Simulation summary

Task: estimate the WC result for Sn3PtSe7S (space group Cm) (remark: doubtful: it includes the strain energy of another functional's geometry).
Answer: energy of mixing ΔE_mix (reference states: Sn3PtS8 and Sn3PtSe8, both in space group R-3m) 2.194 meV atom⁻¹